- α-cristobalite SiO2(101) with 4.9 single silanols per nm², band of the Hf-N stretch of N bonded to two C and Hf (mixed with the rock of CH3 bonded to N; symmetric N-C stretch of CH3 bonded to N; one mode per cell) at the reacting site after the step O-H* + HfCp(NMe2)3 → O-Hf(NMe2)3* + CpH, 1.6 nm² cell: GGA-PBEsol (remark: not checked against measurements; the product may have lower forms) infrared intensity (per cell, field normal to the surface) 10 km/mol